{"formula": "GaAlCO", "sg": "P3m1", "case": "Zn_Al center, 1 in 9", "xc": "DFT-PBEsol", "density of states within about 0.4 eV of the Fermi energy [states/eV per atom]": 0.095}
{"formula": "FePS₃", "case": "two-dimensional structure", "xc": "DFT-PBEsol", "ionization potential (IP) [eV]": 4.9}
{"formula": "Ni₄GeSi", "sg": "Pmn2₁", "case": "Bi_Si center, 1 in 4", "xc": "rev-vdW-DF2", "density of states within about 0.4 eV of the Fermi energy [states/eV per atom]": 0.495}
{"formula": "β-Sn₃N₄", "case": "(0001) facet, 6.9 Å film", "xc": "DFT-PBEsol", "E_vac − E_CBM [eV]": 5.6}
{"formula": "InAl₂P₂As", "sg": "P3m1", "case": "Se_As center, 1 in 9", "xc": "DFT-PBE", "remark": "doubtful: it includes the strain energy of another functional's geometry", "energy of substitution [eV]": 0.3}
{"formula": "NaAlGe", "sg": "P4/nmm", "case": "(1 0 0) facet, 4.2 Å film", "xc": "DFT-PBE", "ionization potential (IP) [eV]": 3.1}
{"formula": "SnO2", "sg": "P3221", "case": "(0001) surface, 14.6 Å film", "xc": "HSE06@PBE", "ionization potential (IP) [eV]": 8.7, "observed": "SnO2 (P42/mnm): ionisation energy = 7.9 eV"}
{"formula": "SnSi₄Ge₂C₃", "sg": "Cm", "xc": "DFT-PBE", "crystallographic density Dx [g cm⁻³]": 4.424, "average nearest-neighbor distance ⟨dNN⟩ [Å]": 2.025, "a-axis length [Å]": 11.75, "unit-cell parameter b [Å]": 3.445, "c-axis lattice parameter [Å]": 8.761, "β (conventional cell) [°]": 119.2}
{"formula": "Ge₃C", "sg": "P3m1", "case": "Si_Ge center (site 6 of 6), 1 in 24", "xc": "GFN1-xTB (tight binding)", "density of states within about 0.4 eV of the Fermi energy [states/eV per atom]": 0.128}
{"formula": "Ru₃Rh₄", "sg": "C2/m", "case": "(1 0 0) facet, 13.4 Å film", "xc": "DFT (LDA)", "remark": "doubtful: it includes the strain energy of another functional's geometry", "surface energy γ [J m⁻²]": 3.4}
{"formula": "SnGe₂Si₅", "sg": "R3m", "case": "neutral Sn_Si center (site 1 of 5), 32-atom cell", "xc": "DFT-PBE", "mean radial displacement of the defect's first coordination shell (positive outward) [Å]": 0.148, "largest displacement of a host atom [Å]": 0.227}
{"formula": "CrSbS₃", "sg": "P3m1", "case": "two-dimensional structure, 1 layer", "xc": "DFT (LDA)", "remark": "doubtful", "work function Φ [eV]": 5.3}